Calculated properties

We ran DFT (LDA) on PtPd5GeSi2 [Amm2] (remark: doubtful: it includes the strain energy of another functional's geometry) and found that its enthalpy of formation is -0.63 eV atom⁻¹.
When monoclinic Ge5S3Sn3Te5 [Pm, no. 6] is calculated with rVV10, the enthalpy of formation is -0.26 eV atom⁻¹.